Within MACE-MPA-0 (machine-learned potential), orthorhombic ordered Hf0.5Zr0.25Ti0.25Ir2Zn in Imm2 is found to have a mean atomic volume of 15 Å³ per atom.